First-principles data

TPSSh run on YTeF [#194], +3.6% uniaxial deformation along [112̄0] finished: calculated smallest direct gap = 1.686 eV
optB88-vdW run on δ-TaN [Fm-3m] finished: density of states within about 0.2 eV of the Fermi level = 0.415 states/eV per atom, mean Fermi velocity = 9.680 10⁵ m/s, shear modulus (Hill average) = 114.3 GPa, Young's modulus (Hill average) = 307.6 GPa, elastic constant C11 = 713.5 GPa, elastic constant C12 = 138.8 GPa [experimental value: TaN (ε, P-62m): Young's modulus 575.65 GPa (293 K)]
LDA run on cobalt monogermanide [#216] finished: density of states within about 0.2 eV of the Fermi level = 0.651 states/eV per atom, mean Fermi velocity = 4.869 10⁵ m/s
r2SCAN run on Co₂Ru₄Ni₆Cu₃ [#12], -0.75% uniaxial deformation along [010] finished: net moment = 0.47 μB per atom
PBEsol run on TiAg₂Al [#123], lattice fixed to that of TiCu₂Al finished: density of states within about 0.2 eV of the Fermi level = 0.756 states/eV per atom, mean Fermi velocity = 4.309 10⁵ m/s
MS0 run on MnGeSe₄ [#12], lattice fixed to that of MnGeS₄ finished: net moment = 0.46 μB per atom
MACE-MPA-0 (machine-learned potential) run on PdHgCu3 [C2/c] (remark: without LO-TO splitting) finished: top optical phonon = 202 cm⁻¹
AM05 run on Hf3B2N [P-3m1] finished: density of states within about 0.2 eV of the Fermi level = 0.267 states/eV per atom
r2SCAN+rVV10 run on Ca3CoC4 [C2/m] finished: density of states within about 0.2 eV of the Fermi level = 0.301 states/eV per atom
EAM (force field) run on W2CoAl3 [R-3m] (remark: doubtful: it relaxed to a cell whose proportions differ from the given one's by over 8%) finished: bulk modulus = 181 GPa
LDA run on MoIrCo5Al [Amm2] (remark: doubtful: it includes the strain energy of another functional's geometry) finished: energy of formation = -0.21 eV per atom
optB88-vdW run on V₂Ir₃Hg [#123] finished: density of states within about 0.2 eV of the Fermi level = 0.969 states/eV per atom